Relaxed structures from a DFT study of Mg on Si's site at the Si core of the basal 30° Shockley partial in SiC (P63mc)

They can include metastable forms and reference structures, such as a clean host or a free molecule. Learned potentials proposed many of the starting structures, and made any amorphous part.

The defect in the dipole's cell (C448MgSi447, charge -2), relaxed in r2SCAN:
896
Lattice="19.1785 -20.1684 -0.681 18.2296 20.1684 0.7312 0 0 12.3107" pbc="T T T"
Si 11.869 0.266 0.045
C 24.373 -2.806 0.145
Si 20.811 -2.201 0.125
C 15.393 -0.329 0.085
C 17.272 -17.956 0.196
Si 20.834 -17.333 0.197
C 20.888 -15.442 0.25
C 20.891 -5.354 0.234
Si 19.104 -4.728 0.223
C 19.042 -2.833 0.153
Si 15.49 -2.218 0.19
Si 26.164 -2.174 0.185
C 15.554 -15.433 0.289
Si 19.112 -14.81 0.262
C 19.141 -12.913 0.291
C 24.501 -12.928 0.311
Si 15.585 -12.288 0.326
Si 20.925 -12.289 0.29
C 15.592 -10.402 0.324
C 20.931 -10.399 0.299
Si 17.369 -9.772 0.3
Si 22.714 -9.761 0.318
C 17.36 -7.878 0.281
C 22.702 -7.863 0.308
Si 15.582 -7.261 0.296
Si 20.918 -7.243 0.277
C 15.56 -5.375 0.269
C 26.262 -5.328 0.327
Si 13.781 -4.756 0.309
Si 24.465 -4.696 0.258
C 13.74 -2.862 0.274
Si 10.25 -2.318 0.336
C 13.807 -12.899 0.366
C 10.257 -10.39 0.427
C 26.287 -10.405 0.378
Si 12.036 -9.775 0.376
Si 28.071 -9.761 0.447
C 12.033 -7.891 0.355
Si 10.253 -7.286 0.417
Si 26.28 -7.215 0.375
C 10.25 -5.413 0.42
C 30.029 -2.88 0.444
C 28.064 -7.857 0.471
Si 8.48 -4.785 0.495
Si 29.908 -4.686 0.518
C 8.488 -2.906 0.535
C 31.688 -5.371 0.598
Si 8.668 0.249 0.591
C 3.225 -2.845 0.667
Si 5 -2.221 0.651
Si 31.727 -2.214 0.683
C 5.076 -0.327 0.749
C 31.881 -0.303 0.849
Si 3.326 0.312 0.778
Si 35.419 0.317 0.844
C 3.427 2.203 0.874
Si 7.05 2.789 0.937
Si 30.135 0.34 0.963
C 8.848 2.115 0.988
C 30.214 2.265 1.021
Si 33.735 2.84 0.968
C 7.09 4.685 0.994
Si 5.303 5.339 0.963
Si 7.112 7.864 1.036
Si 28.483 2.963 1.149
Si 10.698 5.3 1.12
Si 32.017 5.375 1.072
C 10.69 7.211 1.121
C 28.491 4.83 1.165
Si 26.712 5.417 1.243
C 26.708 7.299 1.232
Si 12.472 7.857 1.203
Si 28.488 7.902 1.173
C 12.465 9.753 1.213
Si 24.927 10.398 1.227
C 24.93 12.28 1.223
Si 12.476 12.925 1.248
C 24.995 2.254 1.317
C 12.497 4.684 1.256
C 23.18 4.753 1.322
Si 16.078 5.35 1.326
Si 21.406 5.371 1.341
C 16.053 7.245 1.282
C 21.383 7.265 1.308
Si 17.828 7.876 1.303
Si 23.154 7.895 1.284
C 17.819 9.764 1.291
C 23.15 9.777 1.265
Si 14.25 10.391 1.26
Si 19.597 10.399 1.292
C 14.259 12.283 1.281
C 19.606 12.292 1.299
Si 17.828 12.916 1.308
Si 23.159 12.908 1.269
C 17.859 14.804 1.34
C 23.177 14.791 1.301
Si 16.082 15.44 1.34
Si 21.411 15.431 1.337
Si 25.084 0.345 1.439
C 14.34 2.19 1.42
C 19.704 2.216 1.426
Si 12.524 2.788 1.352
Si 17.919 2.837 1.425
Si 23.226 2.861 1.371
C 17.865 4.726 1.357
C 16.144 17.334 1.404
Si 17.924 17.963 1.421
C 23.339 -0.297 1.522
Si 19.808 0.319 1.531
C 18.008 19.859 1.499
C 18.056 -0.321 1.571
Si 14.452 0.299 1.598
C 19.933 -17.959 1.722
Si 18.165 -17.331 1.743
C 16.389 -2.846 1.729
C 21.713 -2.822 1.688
C 26.975 -2.796 1.734
Si 18.147 -2.21 1.682
Si 23.492 -2.187 1.677
C 12.662 -0.351 1.692
C 18.217 -15.439 1.796
Si 16.445 -14.807 1.827
Si 21.792 -14.815 1.797
C 21.818 -12.917 1.827
Si 18.251 -12.29 1.834
Si 23.606 -12.292 1.847
C 18.259 -10.401 1.838
Si 20.038 -9.767 1.834
C 14.694 -7.88 1.845
C 20.028 -7.872 1.818
Si 18.248 -7.252 1.812
C 18.222 -5.364 1.775
C 23.575 -5.335 1.808
Si 16.44 -4.739 1.789
Si 21.781 -4.716 1.767
Si 12.828 -2.233 1.806
C 16.472 -12.911 1.856
Si 12.924 -12.276 1.915
C 12.928 -10.395 1.906
C 23.608 -10.398 1.863
Si 14.702 -9.771 1.866
Si 25.393 -9.757 1.907
C 25.383 -7.852 1.909
Si 12.913 -7.266 1.882
Si 23.598 -7.227 1.852
C 12.893 -5.379 1.865
Si 11.114 -4.758 1.942
Si 27.153 -4.635 1.87
C 11.067 -2.832 1.949
Si 9.364 -9.776 1.975
C 9.363 -7.898 1.961
Si 7.59 -7.277 2.022
Si 28.962 -7.191 2.028
C 7.599 -5.401 2.045
C 28.969 -5.293 2.041
Si 5.839 -4.75 2.105
Si 7.666 -2.259 2.117
Si 32.579 -4.72 2.16
C 5.879 -2.856 2.164
C 32.641 -2.828 2.234
Si 2.349 -2.209 2.217
Mg 29.002 -2.202 2.153
C 7.828 -0.367 2.195
Si 34.425 -2.205 2.27
C 2.424 -0.313 2.295
Si 0.667 0.318 2.319
Si 6.026 0.288 2.277
C 34.528 -0.306 2.372
Si 32.756 0.317 2.414
Si 27.662 0.553 2.373
C 6.127 2.175 2.444
Si 4.344 2.82 2.43
C 29.306 -0.138 2.514
C 32.847 2.22 2.503
C 4.395 4.713 2.486
Si 9.781 2.729 2.618
Si 31.09 2.862 2.573
C 9.791 4.646 2.623
C 31.129 4.76 2.619
Si 8.001 5.312 2.557
C 8.008 7.221 2.581
Si 9.792 7.854 2.649
C 27.605 2.39 2.711
Si 29.371 5.417 2.697
C 29.377 7.299 2.705
C 9.786 9.754 2.675
Si 11.567 10.401 2.742
Si 25.851 2.921 2.826
C 25.821 4.8 2.8
Si 13.395 5.331 2.797
Si 24.054 5.398 2.845
C 13.375 7.231 2.758
C 18.721 7.255 2.849
C 24.041 7.285 2.821
Si 15.154 7.867 2.809
Si 20.494 7.884 2.845
Si 25.818 7.901 2.777
C 15.146 9.756 2.805
C 20.487 9.77 2.829
C 25.815 9.778 2.759
Si 16.926 10.395 2.828
Si 22.263 10.402 2.809
C 11.567 12.301 2.769
C 16.936 12.29 2.842
C 22.27 12.29 2.811
Si 15.153 12.918 2.83
Si 20.496 12.915 2.839
C 11.607 2.136 2.894
C 22.354 2.23 2.93
Si 15.24 2.825 2.948
C 15.191 4.713 2.866
C 20.526 4.736 2.892
Si 18.746 5.36 2.889
C 15.187 14.806 2.863
C 20.521 14.801 2.871
Si 18.75 15.436 2.889
C 18.803 17.33 2.948
C 26.048 -0.243 2.989
Si 22.449 0.332 3.043
C 17.036 2.206 2.973
Si 20.579 2.846 2.951
C 15.402 -0.334 3.129
C 20.695 -0.311 3.09
Si 17.15 0.311 3.086
C 19.041 -2.833 3.235
Si 20.81 -2.2 3.208
Si 26.215 -2.132 3.228
C 17.273 -17.955 3.273
Si 20.835 -17.334 3.273
C 20.889 -15.442 3.327
Si 19.112 -14.81 3.338
C 15.561 -5.375 3.343
C 20.89 -5.353 3.314
Si 19.103 -4.728 3.303
Si 24.477 -4.682 3.345
C 13.741 -2.866 3.33
C 24.405 -2.784 3.267
Si 15.49 -2.222 3.255
Si 11.792 0.256 3.293
C 15.555 -15.432 3.367
C 13.808 -12.899 3.444
C 19.141 -12.913 3.368
C 24.499 -12.924 3.388
Si 15.585 -12.288 3.402
Si 20.925 -12.289 3.367
C 15.593 -10.402 3.399
C 20.931 -10.399 3.376
Si 17.369 -9.772 3.377
Si 22.714 -9.761 3.395
C 12.033 -7.891 3.432
C 17.361 -7.879 3.357
C 22.702 -7.863 3.387
Si 15.583 -7.261 3.373
Si 20.918 -7.243 3.356
C 26.271 -5.308 3.422
Si 13.782 -4.758 3.382
C 10.256 -10.388 3.506
C 26.287 -10.404 3.456
Si 12.037 -9.775 3.452
Si 28.071 -9.759 3.521
C 28.064 -7.854 3.546
Si 10.253 -7.288 3.485
Si 26.283 -7.204 3.459
C 10.248 -5.416 3.491
Si 8.477 -4.791 3.584
Si 29.912 -4.657 3.639
C 8.475 -2.917 3.645
Si 10.229 -2.316 3.596
C 31.686 -5.362 3.673
C 3.225 -2.844 3.739
Si 5.001 -2.221 3.72
Si 31.757 -2.198 3.808
C 5.085 -0.326 3.792
Si 3.33 0.312 3.835
Si 8.594 0.264 3.84
C 30.064 -2.852 3.864
Si 35.423 0.318 3.921
C 3.43 2.202 3.949
C 31.88 -0.288 3.956
Si 30.116 0.38 4.022
Si 7.036 2.804 4.022
Si 33.737 2.842 4.044
Si 5.3 5.345 4.041
C 8.813 2.139 4.084
C 30.221 2.276 4.137
C 7.082 4.695 4.073
Si 7.111 7.864 4.114
C 10.218 -0.506 4.158
Si 28.479 2.928 4.23
C 28.487 4.811 4.25
Si 10.7 5.3 4.194
Si 32.018 5.376 4.151
C 10.691 7.212 4.197
C 12.503 4.688 4.328
Si 26.713 5.414 4.32
C 26.709 7.298 4.31
Si 12.473 7.857 4.28
Si 28.488 7.905 4.252
C 12.465 9.753 4.29
C 23.15 9.777 4.343
Si 14.249 10.392 4.337
Si 24.927 10.399 4.305
C 24.93 12.282 4.299
Si 12.473 12.93 4.321
Si 23.16 12.908 4.345
C 24.995 2.263 4.392
Si 12.537 2.798 4.423
Si 23.226 2.863 4.447
C 17.863 4.725 4.435
C 23.18 4.755 4.399
Si 16.076 5.349 4.404
Si 21.406 5.372 4.419
C 16.052 7.244 4.36
C 21.383 7.265 4.386
Si 17.828 7.876 4.381
Si 23.154 7.896 4.361
C 17.819 9.764 4.369
Si 19.597 10.399 4.37
C 14.258 12.287 4.359
C 19.606 12.292 4.378
Si 17.828 12.916 4.386
C 17.859 14.804 4.419
C 23.177 14.792 4.374
Si 16.082 15.44 4.418
Si 21.411 15.431 4.413
Si 25.118 0.363 4.491
C 14.356 2.192 4.492
C 19.701 2.216 4.505
Si 17.916 2.835 4.503
C 16.144 17.335 4.482
Si 17.924 17.963 4.497
C 23.356 -0.286 4.587
Si 19.797 0.319 4.611
C 18.01 19.859 4.578
C 12.847 -0.366 4.748
C 18.038 -0.319 4.652
Si 14.537 0.298 4.66
C 19.937 -17.96 4.8
Si 18.166 -17.331 4.82
Si 21.782 -4.714 4.845
C 16.378 -2.842 4.808
C 21.715 -2.819 4.769
Si 18.14 -2.209 4.761
Si 23.491 -2.173 4.758
C 18.217 -15.439 4.873
Si 16.445 -14.807 4.905
Si 21.789 -14.811 4.875
C 16.471 -12.91 4.934
C 21.817 -12.914 4.904
Si 18.251 -12.29 4.912
Si 23.606 -12.292 4.925
C 18.258 -10.401 4.915
C 23.608 -10.398 4.942
Si 14.707 -9.777 4.944
Si 20.038 -9.767 4.912
C 14.705 -7.892 4.922
C 20.026 -7.872 4.896
Si 18.245 -7.252 4.89
Si 23.597 -7.227 4.928
C 12.927 -5.418 4.942
C 18.218 -5.363 4.853
C 23.574 -5.336 4.884
Si 16.435 -4.737 4.867
C 27.207 -2.732 4.867
Si 12.873 -2.26 4.879
Si 12.925 -12.275 4.993
C 12.928 -10.394 4.984
Si 25.394 -9.756 4.985
C 9.365 -7.89 5.04
C 25.384 -7.851 4.989
Si 12.93 -7.286 4.959
Si 11.154 -4.838 5.016
Si 27.193 -4.653 4.958
C 11.167 -3.008 5.019
Si 9.366 -9.772 5.053
Si 7.589 -7.279 5.101
Si 28.962 -7.215 5.104
C 7.591 -5.405 5.125
C 28.969 -5.329 5.124
Si 5.83 -4.756 5.183
Si 32.585 -4.711 5.233
C 5.846 -2.87 5.243
Si 7.603 -2.251 5.198
Si 29.069 -2.154 5.219
C 32.687 -2.822 5.331
Si 2.357 -2.209 5.295
C 7.616 -0.357 5.295
Si 34.452 -2.2 5.359
C 2.443 -0.313 5.372
Si 0.676 0.316 5.397
Si 5.93 0.304 5.368
C 29.179 -0.254 5.538
C 34.542 -0.302 5.453
Si 32.78 0.329 5.481
C 6.102 2.189 5.524
Si 4.333 2.832 5.51
C 32.856 2.226 5.585
C 4.389 4.721 5.564
Si 8.002 5.313 5.634
Si 9.8 2.742 5.685
Si 31.102 2.876 5.654
C 9.797 4.653 5.7
C 31.133 4.767 5.702
C 8.008 7.221 5.659
Si 9.793 7.854 5.726
C 27.593 2.374 5.783
Si 29.374 5.421 5.768
C 13.374 7.229 5.836
C 29.378 7.301 5.78
C 9.787 9.755 5.751
C 25.816 9.78 5.836
Si 11.569 10.399 5.819
C 11.569 12.3 5.846
C 10.245 -0.515 5.898
Si 25.84 2.923 5.9
C 15.189 4.713 5.947
C 25.822 4.798 5.879
Si 13.393 5.328 5.878
Si 24.053 5.398 5.922
C 18.721 7.255 5.927
C 24.042 7.285 5.898
Si 15.153 7.867 5.887
Si 20.494 7.884 5.923
Si 25.819 7.902 5.854
C 15.145 9.758 5.883
C 20.487 9.77 5.907
Si 16.925 10.396 5.906
Si 22.263 10.402 5.887
C 16.935 12.29 5.92
C 22.271 12.292 5.889
Si 15.153 12.919 5.907
Si 20.497 12.916 5.917
C 15.187 14.806 5.942
C 20.523 14.802 5.948
C 25.95 -0.284 6.042
C 11.638 2.155 5.954
C 22.356 2.231 6.007
Si 15.236 2.824 6.029
Si 20.579 2.846 6.028
C 20.527 4.736 5.97
Si 18.747 5.361 5.966
Si 18.752 15.437 5.967
C 18.806 17.332 6.026
Si 22.458 0.335 6.111
Si 27.601 0.547 6.142
C 17.033 2.207 6.055
C 15.393 -0.329 6.24
C 20.702 -0.31 6.163
Si 11.869 0.266 6.2
Si 17.144 0.312 6.184
C 19.042 -2.833 6.311
C 24.427 -2.799 6.328
Si 15.488 -2.218 6.345
Si 20.81 -2.199 6.285
Si 26.22 -2.142 6.325
C 17.276 -17.955 6.354
Si 20.835 -17.333 6.352
C 15.556 -15.431 6.447
C 20.889 -15.442 6.405
Si 19.113 -14.809 6.417
C 19.141 -12.913 6.446
Si 20.925 -12.289 6.445
C 17.36 -7.879 6.436
Si 20.917 -7.243 6.432
C 15.559 -5.375 6.424
C 20.89 -5.354 6.39
Si 19.103 -4.728 6.38
Si 24.474 -4.694 6.42
C 13.739 -2.862 6.429
C 13.808 -12.897 6.524
C 24.501 -12.928 6.466
Si 15.585 -12.288 6.482
C 15.592 -10.402 6.48
C 20.931 -10.399 6.454
C 26.287 -10.406 6.533
Si 12.036 -9.775 6.531
Si 17.369 -9.772 6.455
Si 22.713 -9.761 6.473
C 12.033 -7.891 6.511
C 22.702 -7.863 6.464
Si 15.582 -7.261 6.451
Si 26.284 -7.206 6.536
C 26.277 -5.299 6.498
Si 13.781 -4.756 6.465
Si 10.25 -2.318 6.491
C 10.257 -10.39 6.583
Si 28.07 -9.764 6.6
C 28.064 -7.859 6.625
Si 10.253 -7.286 6.572
C 10.249 -5.413 6.576
C 31.674 -5.345 6.749
Si 8.479 -4.785 6.65
Si 29.89 -4.683 6.689
C 8.487 -2.906 6.69
Si 8.668 0.249 6.746
C 3.226 -2.845 6.822
C 29.943 -2.792 6.79
Si 5 -2.221 6.806
Si 31.76 -2.194 6.853
C 5.077 -0.327 6.904
Si 3.327 0.312 6.934
C 31.889 -0.294 7.006
Si 35.425 0.32 7.001
C 3.427 2.203 7.029
Si 30.146 0.343 7.077
C 8.848 2.115 7.143
Si 7.05 2.789 7.092
Si 33.74 2.844 7.125
C 7.09 4.685 7.149
Si 5.303 5.339 7.118
C 30.208 2.249 7.192
Si 32.019 5.378 7.232
Si 7.112 7.863 7.191
Si 28.482 2.966 7.302
C 28.492 4.829 7.322
Si 10.698 5.3 7.275
C 10.69 7.212 7.275
Si 28.489 7.903 7.33
C 12.497 4.684 7.412
Si 26.712 5.416 7.398
C 16.053 7.246 7.437
C 26.709 7.298 7.388
Si 12.472 7.857 7.358
Si 23.155 7.895 7.439
C 12.465 9.754 7.368
C 17.819 9.765 7.447
C 23.15 9.776 7.421
Si 14.247 10.395 7.415
Si 19.597 10.399 7.447
Si 24.927 10.398 7.383
C 14.254 12.292 7.436
C 24.93 12.28 7.378
Si 12.469 12.933 7.399
Si 23.16 12.908 7.425
C 24.997 2.251 7.472
Si 12.524 2.788 7.507
Si 23.226 2.861 7.526
C 17.864 4.726 7.512
C 23.182 4.753 7.477
Si 16.077 5.351 7.481
Si 21.406 5.371 7.497
C 21.384 7.264 7.464
Si 17.828 7.877 7.459
C 19.606 12.292 7.455
Si 17.828 12.917 7.464
C 17.859 14.804 7.497
C 23.177 14.791 7.456
Si 16.084 15.441 7.496
Si 21.412 15.431 7.493
Si 25.079 0.345 7.589
C 14.34 2.19 7.576
C 19.703 2.217 7.582
Si 17.918 2.837 7.58
C 16.155 17.335 7.568
Si 17.931 17.963 7.58
C 18.054 -0.321 7.727
C 23.34 -0.297 7.676
Si 19.805 0.321 7.687
C 18.012 19.86 7.657
C 21.722 -2.822 7.842
Si 18.144 -2.21 7.836
Si 23.502 -2.184 7.834
C 12.662 -0.351 7.848
Si 14.452 0.299 7.753
C 19.935 -17.958 7.879
Si 18.168 -17.329 7.899
C 18.22 -5.365 7.93
Si 16.439 -4.739 7.944
Si 21.78 -4.718 7.921
C 16.387 -2.846 7.884
C 18.218 -15.438 7.951
Si 16.447 -14.806 7.983
Si 21.792 -14.815 7.952
C 16.473 -12.911 8.011
C 21.818 -12.917 7.982
Si 18.252 -12.29 7.99
Si 23.606 -12.293 8.002
C 18.259 -10.401 7.993
C 23.608 -10.399 8.018
Si 14.702 -9.771 8.021
Si 20.038 -9.768 7.989
C 14.693 -7.88 8
C 20.027 -7.873 7.973
Si 12.913 -7.266 8.037
Si 18.247 -7.253 7.967
Si 23.596 -7.229 8.006
C 12.893 -5.379 8.021
C 23.575 -5.336 7.961
Si 27.19 -4.651 8.044
C 27.2 -2.72 7.955
Si 12.827 -2.234 7.961
Si 12.924 -12.275 8.071
C 12.927 -10.395 8.062
Si 9.365 -9.776 8.13
Si 25.393 -9.758 8.061
C 9.363 -7.898 8.117
C 25.383 -7.851 8.063
Si 11.113 -4.758 8.098
C 11.066 -2.832 8.105
Si 7.59 -7.277 8.177
Si 28.962 -7.217 8.182
C 7.599 -5.401 8.2
C 28.973 -5.32 8.197
Si 5.84 -4.75 8.26
Si 32.578 -4.716 8.316
C 5.879 -2.856 8.319
Si 7.666 -2.259 8.272
Si 29.055 -2.156 8.302
C 7.829 -0.367 8.35
C 32.643 -2.823 8.393
Si 2.354 -2.209 8.373
Si 34.437 -2.202 8.429
Si 6.026 0.288 8.432
C 2.426 -0.313 8.451
C 34.528 -0.304 8.529
Si 0.67 0.319 8.476
Si 27.636 0.546 8.507
C 29.275 -0.285 8.624
Si 32.761 0.324 8.57
C 6.127 2.175 8.599
Si 4.344 2.82 8.585
C 4.395 4.713 8.642
C 32.849 2.221 8.66
Si 31.092 2.858 8.732
Si 8.001 5.311 8.712
C 8.008 7.22 8.736
Si 9.781 2.729 8.773
C 9.791 4.646 8.778
C 31.129 4.754 8.776
Si 9.793 7.853 8.804
C 9.787 9.753 8.829
C 27.619 2.37 8.866
Si 29.371 5.414 8.855
C 13.375 7.231 8.913
C 29.378 7.297 8.861
Si 25.819 7.9 8.933
C 25.816 9.777 8.914
Si 11.569 10.399 8.897
C 11.569 12.302 8.924
C 11.607 2.136 9.05
Si 25.853 2.912 8.983
C 15.19 4.713 9.021
C 20.526 4.736 9.048
C 25.827 4.791 8.955
Si 13.395 5.332 8.953
Si 18.746 5.361 9.044
Si 24.056 5.394 9
C 18.721 7.255 9.004
C 24.043 7.282 8.976
Si 15.154 7.869 8.964
Si 20.494 7.884 9.001
C 15.144 9.759 8.96
C 20.487 9.77 8.984
Si 16.925 10.396 8.983
Si 22.263 10.401 8.965
C 16.934 12.291 8.997
C 22.27 12.29 8.966
Si 15.151 12.92 8.985
Si 20.497 12.915 8.994
C 15.182 14.809 9.018
C 20.522 14.801 9.026
Si 18.753 15.436 9.045
C 26.049 -0.25 9.143
C 17.036 2.206 9.129
C 22.354 2.23 9.084
Si 15.239 2.825 9.103
Si 20.578 2.846 9.106
C 18.81 17.33 9.105
C 20.694 -0.311 9.242
Si 17.149 0.311 9.241
Si 22.447 0.332 9.197
C 15.401 -0.334 9.284
C 17.274 -17.955 9.429
Si 20.836 -17.333 9.429
C 19.039 -2.834 9.386
C 24.436 -2.789 9.403
Si 15.489 -2.222 9.411
Si 20.806 -2.2 9.358
Si 26.239 -2.127 9.43
Si 11.792 0.256 9.449
C 15.556 -15.432 9.522
C 20.889 -15.442 9.482
Si 19.113 -14.81 9.494
C 19.141 -12.913 9.524
C 24.499 -12.925 9.544
Si 20.925 -12.29 9.522
C 20.93 -10.4 9.531
Si 17.369 -9.772 9.532
C 17.36 -7.879 9.512
C 22.7 -7.866 9.54
Si 15.582 -7.261 9.529
Si 20.916 -7.245 9.509
C 15.56 -5.375 9.498
C 20.888 -5.356 9.466
Si 13.782 -4.758 9.537
Si 19.101 -4.729 9.457
Si 24.476 -4.691 9.497
C 13.74 -2.866 9.486
C 13.809 -12.898 9.598
Si 15.586 -12.288 9.557
C 15.593 -10.402 9.554
C 26.286 -10.408 9.609
Si 12.036 -9.775 9.607
Si 22.713 -9.764 9.55
C 12.033 -7.891 9.588
Si 10.253 -7.287 9.64
Si 26.282 -7.211 9.612
C 10.248 -5.416 9.646
C 26.274 -5.305 9.571
C 10.256 -10.389 9.661
Si 28.069 -9.766 9.677
C 28.062 -7.863 9.699
Si 8.477 -4.791 9.739
C 31.672 -5.348 9.831
Si 29.885 -4.692 9.777
C 8.475 -2.917 9.801
C 29.927 -2.8 9.826
Si 10.229 -2.316 9.752
C 3.227 -2.844 9.895
Si 5.002 -2.221 9.876
Si 31.745 -2.195 9.943
C 5.086 -0.326 9.948
Si 3.331 0.312 9.991
Si 8.594 0.264 9.996
C 31.861 -0.295 10.1
Si 35.423 0.32 10.078
C 3.43 2.202 10.104
Si 30.096 0.343 10.187
C 8.813 2.139 10.239
Si 7.036 2.804 10.177
Si 33.739 2.842 10.202
C 7.082 4.695 10.228
Si 5.299 5.344 10.196
C 10.218 -0.506 10.314
C 30.207 2.241 10.274
Si 10.7 5.3 10.35
Si 32.02 5.377 10.306
Si 7.111 7.861 10.269
Si 28.474 2.917 10.395
C 28.487 4.801 10.405
C 10.69 7.211 10.352
Si 12.473 7.856 10.436
Si 28.488 7.904 10.407
C 12.465 9.753 10.445
C 24.996 2.259 10.546
C 12.503 4.688 10.483
Si 26.714 5.41 10.477
C 16.052 7.245 10.515
C 21.384 7.265 10.541
C 26.71 7.294 10.466
Si 17.828 7.876 10.536
Si 23.155 7.894 10.517
C 17.819 9.765 10.524
C 23.15 9.776 10.498
Si 14.247 10.394 10.493
Si 19.597 10.399 10.525
Si 24.927 10.398 10.46
C 14.254 12.291 10.514
C 19.606 12.292 10.533
C 24.931 12.282 10.455
Si 12.468 12.931 10.481
Si 17.828 12.916 10.541
Si 23.16 12.908 10.5
C 23.178 14.792 10.529
C 14.357 2.192 10.648
Si 12.537 2.798 10.579
Si 23.227 2.861 10.602
C 17.863 4.725 10.59
C 23.181 4.753 10.554
Si 16.076 5.349 10.559
Si 21.406 5.371 10.574
C 17.859 14.804 10.573
Si 16.083 15.44 10.574
Si 21.412 15.431 10.568
C 16.152 17.334 10.634
C 23.354 -0.29 10.734
Si 25.115 0.36 10.657
C 19.701 2.215 10.66
Si 17.916 2.835 10.659
Si 17.93 17.963 10.652
C 18.01 19.86 10.733
C 18.038 -0.32 10.807
Si 14.537 0.298 10.816
Si 19.797 0.319 10.766
C 21.709 -2.822 10.908
Si 18.14 -2.209 10.914
Si 23.484 -2.18 10.899
C 12.847 -0.366 10.904
C 19.937 -17.96 10.956
Si 18.166 -17.332 10.977
C 18.218 -15.439 11.029
Si 21.789 -14.811 11.031
Si 18.246 -7.252 11.045
C 18.218 -5.364 11.008
C 23.57 -5.342 11.032
Si 16.435 -4.737 11.023
Si 21.779 -4.717 10.995
C 16.378 -2.842 10.963
C 27.181 -2.741 11.034
Si 12.873 -2.26 11.035
Si 16.445 -14.807 11.061
C 16.471 -12.911 11.089
C 21.817 -12.915 11.06
Si 12.925 -12.275 11.147
Si 18.251 -12.29 11.067
Si 23.605 -12.294 11.081
C 12.928 -10.394 11.139
C 18.258 -10.401 11.071
C 23.607 -10.4 11.096
Si 14.707 -9.777 11.099
Si 20.038 -9.768 11.067
Si 25.392 -9.761 11.138
C 14.705 -7.892 11.078
C 20.027 -7.872 11.051
C 25.381 -7.859 11.137
Si 12.93 -7.286 11.115
Si 23.596 -7.232 11.08
C 12.927 -5.418 11.098
Si 27.184 -4.662 11.124
Si 9.366 -9.772 11.209
C 9.365 -7.89 11.195
Si 11.154 -4.838 11.172
C 11.167 -3.008 11.174
Si 7.589 -7.279 11.256
Si 28.959 -7.222 11.258
C 7.592 -5.405 11.28
C 28.963 -5.34 11.267
Si 5.83 -4.756 11.339
Si 32.583 -4.716 11.398
C 5.847 -2.87 11.399
Si 7.603 -2.251 11.354
Si 29.043 -2.173 11.392
C 32.673 -2.826 11.456
Si 2.357 -2.209 11.451
Si 34.443 -2.203 11.499
C 7.617 -0.357 11.45
C 2.443 -0.313 11.527
Si 5.93 0.304 11.524
C 34.533 -0.305 11.602
Si 0.676 0.316 11.552
Si 32.766 0.321 11.643
C 29.165 -0.271 11.694
C 6.103 2.189 11.68
C 32.852 2.221 11.734
Si 4.334 2.832 11.665
C 4.389 4.72 11.72
Si 9.8 2.742 11.841
Si 31.097 2.867 11.803
C 31.132 4.762 11.846
Si 8.002 5.312 11.789
C 8.008 7.221 11.814
C 27.59 2.361 11.941
C 9.797 4.653 11.855
Si 29.373 5.418 11.923
C 29.378 7.299 11.934
Si 9.793 7.853 11.882
C 9.786 9.754 11.907
C 25.822 4.796 12.034
Si 13.393 5.328 12.034
C 13.374 7.229 11.992
Si 15.153 7.867 12.042
Si 25.819 7.901 12.01
C 15.145 9.757 12.037
C 25.816 9.779 11.991
Si 11.569 10.397 11.975
Si 22.263 10.402 12.042
C 11.569 12.297 12.002
C 22.271 12.292 12.044
C 10.245 -0.515 12.054
C 11.638 2.155 12.109
Si 25.842 2.919 12.059
C 15.189 4.713 12.102
C 20.527 4.735 12.125
Si 18.747 5.36 12.121
Si 24.054 5.396 12.078
C 18.721 7.255 12.081
C 24.042 7.284 12.054
Si 20.494 7.884 12.078
C 20.487 9.77 12.062
Si 16.925 10.395 12.061
C 16.935 12.289 12.075
Si 15.153 12.918 12.064
Si 20.497 12.915 12.072
C 15.186 14.805 12.095
C 20.523 14.802 12.103
Si 18.752 15.437 12.122
C 25.937 -0.295 12.199
C 17.034 2.206 12.211
C 22.357 2.229 12.161
Si 15.236 2.824 12.184
Si 20.581 2.845 12.183
C 18.807 17.331 12.182
C 20.703 -0.311 12.316
Si 17.145 0.311 12.339
Si 22.46 0.331 12.267
Si 27.592 0.528 12.319
